Calculated properties

crystal & symmetry & case & theory & remark & theoretical band gap [eV] \\
\hline
ZrSn$_2$S$_3$Se$_3$ & #156 & uniaxially strained by +0.75% along [11$\bar{2}$0] & GW (G0W0@r2SCAN) & - & 1.41 \\
ZnMnSn & P4/nmm & - & DFT-HSE06 & not the ground state & 0.00 \\
ordered Mg$_{0.6}$Zn$_{0.4}$Te & #119 & - & DFT-r2SCAN & - & 2.24 \\
Ag$_2$HgSnS$_2$TeSe & #1 & - & DFT-HSE06 & - & 0.59 \\